Simulation summary

formula	space group	system	theory	remark	result
gaseous c-C4H2F4	-	name: 3,3,4,4-tetrafluorocyclobutene	binary-encounter-Bethe (BEB) theory on G0W0 levels//ωB97X-D3(BJ)	this method missed its lab check	peak total electron-impact ionization cross section 11.8 Å²
amorphous oxide of Ga and Zn in the atomic ratio 1:2	-	Zn atom (bonded to 4 O; 2.51 Å from the defect) at interstitial H (charge +1; as a hydroxyl; nearest metals Ga at 2.4 Å, Zn at 2.5 Å, Zn at 2.6 Å, Zn at 2.8 Å and Ga at 2.9 Å)	HSE06 on r²SCAN geometries	such values missed their lab check; a learned potential made the glass; includes a lasting rearrangement of the glass	quadrupole coupling C_Q of ⁶⁷Zn -26.2 MHz
freestanding hexagonal BN monolayer with one B atom replaced by Ga and one H atom adsorbed next to it	-	-	rev-vdW-DF2	depends on the cell's size; not checked against measurements	formation energy when neutral (from solid Ga, H2 gas and α-B) 4.63 eV
Al$_{3}$Ni$_{2}$	No. 164	vacancy-assisted beryllium migration, substitutional on the Ni site, paired with V_Ni	optB86b-vdW on r²SCAN geometries	not checked against measurements	solute-vacancy binding energy (positive if they attract) 0.04 eV
transfer of the cyclopentadienyl ring from adsorbed CpAl(CH$_{3}$CH(CH$_{2}$)CH$_{3}$)2 to the Al/Ir-terminated IrAl(110) surface to leave adsorbed Al(CH$_{3}$CH(CH$_{2}$)CH$_{3}$)2	-	-	harmonic transition-state theory on optB88-vdW//rev-vdW-DF2	the same calculation in rev-vdW-DF2 missed its lab check on barriers; an adsorbate's ring lies on the surface, and has nearly left its metal	log10 of the forward rate constant in s⁻¹ (200 °C) 12.3; log10 of the forward rate constant in s⁻¹ (300 °C) 12.5; log10 of the forward rate constant in s⁻¹ (400 °C) 12.7
single adsorbed magnesium atom on the uncovered (100) facet of c-TaN in its distorted geometry	-	-	rev-vdW-DF2	the same calculation in r2SCAN+rVV10 missed its lab check on barriers; a soft, vacancy-free slab, unlike the real crystal	hopping diffusion barrier in the easiest direction 0.262 eV; hopping diffusion barrier in the second easiest direction 0.328 eV
a shorted capacitor of tetragonal (P4mm) BaTiO3 (001) between Cr(001) electrodes	-	16 cation planes thick, ending in TiO2 below and BaO above, bcc Cr strained to fit the film, abrupt single-domain model, polarized away from the top interface, at the interface that the polarization points toward	r²SCAN+rVV10	not checked against measurements	distance from the film's outermost cations to the electrode's first plane 1.80 Å; buckling of the electrode's first plane 0.00 Å; Bader charge of the nearer half of the electrode 2.90 e/nm²; mean Bader charge of the film's outermost O -1.27 e; greatest height of the film's O beyond its outermost cations -0.08 Å
breaking of the silicon–silicon bond in Si(SiH$_{3}$)$_{3}$-SiH$_{3}$ (a molecular model of silicon) by the F⁻ anion with the NH$_{4}$⁺ cation in water	-	direct reaction with 1 M pre-associated etchant without forming an adduct, 3 extra explicit solvent waters	PBE0-D3(BJ)/SMD//B3LYP-D4	this method missed its lab check; no saddle was found, so a constrained structure stands in for it	Gibbs energy of the first transition state relative to the separated reactants (Si-F forms and Si-Si breaks, 25 °C) 143.9 kJ/mol